First-principles data

crystal & space group & case & method & remark & result & experiment \\
\hline
PdK₂O₂ & Immm & - & r2SCAN & - & vibrational free energy (50 K) 45 meV/atom; vibrational free energy (100 K) 42 meV/atom; vibrational free energy (200 K) 27 meV/atom; vibrational free energy (298 K) 3 meV/atom; vibrational free energy (600 K) -112 meV/atom; vibrational free energy (1000 K) -323 meV/atom & - \\
GaMg₂PN₄ & Pmn2₁ & - & r2SCAN & - & volume 11.0 Å³/atom & - \\
Ga₂ZnSeS₃ & P1 & - & r2SCAN & signs depend on the cell's orientation & piezoelectric strain coefficient (d21) 0.1 pC/N; piezoelectric strain coefficient (d22) 0.2 pC/N; piezoelectric strain coefficient (d23) -0.1 pC/N; piezoelectric strain coefficient (d24) 0.0 pC/N; piezoelectric strain coefficient (d25) -2.1 pC/N; piezoelectric strain coefficient (d26) 0.2 pC/N & - \\
GaZn₂Rh₄Ge & P4/mmm & Zn 2p core level, reference: zinc, in space group 194 & r2SCAN & - & binding energy from the Fermi level 1021.56 eV; binding energy shift -0.24 eV; initial state part of the shift -0.54 eV; screening part of the shift 0.30 eV & - \\
Ca₃Si₂As₄ & P2₁/c & - & r2SCAN & without LO-TO splitting & highest zone-center phonon frequency 492 cm-1 & - \\
V₂La₅O₁₂ & C2 & - & PBEsol+U & - & elastic constant (C44) 40.4 GPa; elastic constant (C55) 58.8 GPa; elastic constant (C66) 56.9 GPa; elastic constant (C15) 12.6 GPa; elastic constant (C25) 5.3 GPa; elastic constant (C35) 6.1 GPa & - \\
NiZrGe half-Heusler & - & - & r2SCAN & - & mean on site force constant (Zr) 210 N/m; mean on site force constant (Ni) 161 N/m; mean on site force constant (Ge) 157 N/m & - \\
Pt2CuAl & P4/mmm & holes & r²SCAN + spin-orbit coupling & The undoped crystal's own electrons and holes change the coefficient by 10 μV/K or more up to 10²¹ per cm³ at 300 K, up to 10²¹ at 600 K and up to 10²¹ at 900 K, and the second set's often at heavier doping and lower temperature too. Those values hang on the overlap, and on giving electrons and holes the same relaxation time & Seebeck coefficient at 900 K (doping 1e+18 per cm³) 13 μV/K; Seebeck coefficient at 900 K (doping 1e+19 per cm³) 13 μV/K; Seebeck coefficient at 900 K (doping 1e+20 per cm³) 13 μV/K; Seebeck coefficient at 900 K (doping 1e+21 per cm³) 13 μV/K & - \\
Sc₂BiSbO₈ & Cmmm & - & r2SCAN & - & electron Frohlich coupling 1.18; electron polaron binding 87 meV; electron polaron mass 0.42 m_e; hole Frohlich coupling 2.68; hole polaron binding 204 meV; hole polaron mass 3.1 m_e & - \\
BaAuGa & P213 & - & r2SCAN & - & vibrational free energy (50 K) 17 meV/atom; vibrational free energy (100 K) 8 meV/atom; vibrational free energy (200 K) -24 meV/atom; vibrational free energy (298 K) -67 meV/atom; vibrational free energy (600 K) -245 meV/atom; vibrational free energy (1000 K) -541 meV/atom & - \\
Mo₂WSe₄S₂ & P3m1 & holes & HSE06 + spin-orbit coupling & - & Seebeck coefficient at 900 K (doping 1e+18 per cm³) 648 μV/K; Seebeck coefficient at 900 K (doping 1e+19 per cm³) 479 μV/K; Seebeck coefficient at 900 K (doping 1e+20 per cm³) 286 μV/K; Seebeck coefficient at 900 K (doping 1e+21 per cm³) 119 μV/K & - \\
C2H8B2F6LiNO & Cmcm & - & r²SCAN+rVV10 & without LO-TO splitting & highest zone-center phonon frequency 3712 cm-1 & - \\
CsBa2SnS4Cl & I4/mcm & at 600 K & r²SCAN+rVV10 & - & lattice thermal conductivity (a) 0.56 W/(m K); lattice thermal conductivity (b) 0.56 W/(m K); lattice thermal conductivity (c) 0.83 W/(m K) & - \\
GaAgSe₂ & P-4m2 & - & r²SCAN+rVV10 and r²SCAN & - & mean longitudinal polar phonon 26 meV & - \\
chalcopyrite ZnSiAs2 & I-42d & holes & r²SCAN + spin-orbit coupling & - & Seebeck coefficient at 600 K (doping 1e+18 per cm³) 554 μV/K; Seebeck coefficient at 600 K (doping 1e+19 per cm³) 361 μV/K; Seebeck coefficient at 600 K (doping 1e+20 per cm³) 196 μV/K; Seebeck coefficient at 600 K (doping 1e+21 per cm³) 83 μV/K & - \\
Ag3VSeS3 & R3m & - & r²SCAN and r²SCAN+rVV10 & signs depend on the cell's orientation & electrons' part of the Pockels coefficient (r33) 1.31 pm/V; electrons' part of the Pockels coefficient (r13) 0.24 pm/V; electrons' part of the Pockels coefficient (r22) -0.23 pm/V; electrons' part of the Pockels coefficient (r51) 0.25 pm/V & - \\
cubic ZrPbO₃ & - & - & r2SCAN & has imaginary modes; without LO-TO splitting & highest zone-center phonon frequency 546 cm-1 & - \\
MgCaGe & Pnma & at T = 300 K & r2SCAN & - & cubic forces at classical thermal displacements percent of harmonic 18; four phonon percent of heat carrying phonons scattering 6; tunnelling percent of conductivity 4 & - \\
Sc₃As₂S & Immm & - & r2SCAN & - & phonon-limited resistivity at 300 K 17.0 μΩ cm & - \\
NbAlO₄ & Pbcn & - & r2SCAN & - & volume 10.0 Å³/atom & - \\
RuTiSr₂O₆ & I4/m & - & r2SCAN & without LO-TO splitting & highest zone-center phonon frequency 805 cm-1 & - \\
CuLaBaSe₃ & Pnma & - & r²SCAN+rVV10 & - & rms displacement along one axis at 298 K (Ba) 0.107 Å; rms displacement along one axis at 298 K (La) 0.092 Å; rms displacement along one axis at 298 K (Cu) 0.130 Å; rms displacement along one axis at 298 K (Se) 0.097 Å & - \\
AlAs & P4₂/mnm & - & r2SCAN & - & electronic permittivity 7.90; ionic permittivity 2.05; refractive index 2.81; birefringence 0.054; reflectance below the gap 0.226; electronic polarisability 7.98 Å³ per formula unit & AlAs (phase not stated): electronic permittivity 8.16 (printed as refractive index squared); AlAs (sphalerite, F-43m): refractive index 3.2 (at 540 nm) \\
ordered SrSnAs₀.₅P₀.₅ & P4mm & - & PBEsol + spin-orbit coupling & - & plasma energy (a) 4.7 eV; plasma energy (c) 2.1 eV & - \\